First-principles data

| formula | system | theory | remark | minimum Ir–Ir bond length [Å] | max. Ir-Ir bond distance [Å] | bond length between surface Ir and adsorbate Cl [Å] |
|---|---|---|---|---|---|---|
| bare Ir(111) | surface Ir atom (bonded to 9 Ir, and to Cl of the adsorbate; level with the adsorbate-free surface's top heavy atom; one of 6 alike) beside reacted SOCl2 (split into OS (on Ir) and 2 × Cl (on Ir)), coverage 0.98 per nm² | r²SCAN+rVV10 | other products may be lower | 2.65 | 2.76 | 2.46 |